Computed values

Task: estimate the r²SCAN result for a Zn atom (bonded to 4 O; 2.34 Å from the defect) at interstitial H (charge +1; as a hydroxyl; nearest metals Zn at 2.3 Å, In at 2.5 Å, Zn at 2.6 Å, Ga at 2.6 Å and Zn at 2.8 Å) in amorphous InGaZnO4 (remark: such values missed their lab check; a learned potential made the glass).
Answer: electric quadrupole interaction constant C_Q(⁶⁷Zn) 30.6 MHz and electric field gradient asymmetry parameter 0.83